According to r2SCAN, Rh3IrAl4 [P4/mmm, #123] ((110) in-plane biaxial strain of -1%) has a calculated band gap of 0.00 eV.

According to r2SCAN-L, InBi [Fm-3m] has a calculated band gap of 0.00 eV.

According to HSEsol, MoCr3Al2C2 [P3m1, #156] ((10-10) in-plane biaxial strain of +0.5%) has a calculated band gap of 0.00 eV.

According to HSE06, Ca3Ni7SiGe [R3m, #160] has a calculated band gap of 0.00 eV.